DFT results

With r2SCAN meta-GGA, we obtain for dilithium cyanamide (space group I4/mmm) a static dielectric constant of 10.4.
With r2SCAN meta-GGA, we obtain for NaTiO5As (space group Cc) a static dielectric constant of 16.7.
With r2SCAN+rVV10, we obtain for PtK4Te2 (space group R-3m) a static dielectric constant of 6.9.
Calculations on ZnNa2GeS4 (space group I-4) with r2SCAN meta-GGA yield a static dielectric constant of 8.4.
Calculations on germanium diarsenide (space group Pnma) with r2SCAN meta-GGA yield a static dielectric constant of 16.5.
With r2SCAN meta-GGA, we obtain for SrNaBrCl2 (space group P6_3mc) a static dielectric constant of 7.2.
With r2SCAN+rVV10, we obtain for Be(N3)Cl (space group C2/m) a static dielectric constant of 3.8.
With r2SCAN meta-GGA, we obtain for La2SrO4 (space group Pnma) a static dielectric constant of 28.9.